{"formula": "Ba3CoO4", "sg": "P21/m", "xc": "r²SCAN+U", "crystallographic density Dx [g cm⁻³]": 5.73, "formation energy with respect to competing phases [meV atom⁻¹]": 61}
{"formula": "Cd(CN)2", "sg": "C2/m", "experimental value": "Cd(CN)2 (Pn-3m): density = 2.23 g/cm³", "xc": "r2SCAN", "crystallographic density Dx [g cm⁻³]": 3.02, "formation energy with respect to competing phases [meV atom⁻¹]": 479, "cohesion energy [eV atom⁻¹]": 4.71}
{"formula": "LiCoGe2O6", "sg": "P1", "xc": "r²SCAN+U", "crystallographic density Dx [g cm⁻³]": 4.69, "formation energy with respect to competing phases [meV atom⁻¹]": 102}
{"formula": "Sm(OH)2Br", "sg": "P21/m", "xc": "vdW-DF-cx", "crystallographic density Dx [g cm⁻³]": 5.73, "formation energy with respect to competing phases [meV atom⁻¹]": -41}
{"formula": "MnMoO4", "sg": "Cmmm", "experimental value": "MnMoO4 (monoclinic, C2/m): density = 4.05 g/cm³ (298 K)", "xc": "r²SCAN+U", "crystallographic density Dx [g cm⁻³]": 5.56, "formation energy with respect to competing phases [meV atom⁻¹]": 59}
{"formula": "magnesium aluminum sulfide (MgAl2S4)", "sg": "R-3m", "xc": "r²SCAN+rVV10", "crystallographic density Dx [g cm⁻³]": 2.39, "formation energy with respect to competing phases [meV atom⁻¹]": 37, "cohesion energy [eV atom⁻¹]": 4.46}
{"formula": "sodium beryllium fluoride (Na2BeF4)", "sg": "I-42m", "experimental value": "Na2BeF4 (orthorhombic, Pnma): density = 2.47 g/cm³ (298 K)", "xc": "r²SCAN+rVV10", "crystallographic density Dx [g cm⁻³]": 2.11, "cohesion energy [eV atom⁻¹]": 4.59}
{"formula": "LiHC2O4·H2O", "sg": "P1", "xc": "r²SCAN+rVV10", "crystallographic density Dx [g cm⁻³]": 1.95, "formation energy with respect to competing phases [meV atom⁻¹]": 40, "cohesion energy [eV atom⁻¹]": 4.81}